First-principles data

crystal, symmetry, theory, remark, net magnetic moment μ [μB per atom]
triclinic ordered Hf₀.₅Zr₀.₅O₂, "P-1, triclinic", r²SCAN, -, 0.00
trigonal SrLi₂Se₂, "P-3m1, trigonal", r2SCAN+rVV10, -, 0.00
tetragonal Cu₁₆B₁₅AsSe₃₂, "I-4, tetragonal", r2SCANh, -, 0.00
LaCdO, P4/nmm, r²SCAN, -, 0.00
triclinic Cd₈Cu₁₅LiSi₈Se₂₄S₈, "P1, triclinic", r2SCANh, -, 0.00
rhombohedral Co₄BaO₈, "R-3m, rhombohedral", HSE, -, 0.00
TiAs2O7, C2/c, HSE, -, 0.00
rhombohedral VSc₃O₆, "R-3, rhombohedral", r²SCAN, the magnetic order is undecided, 0.20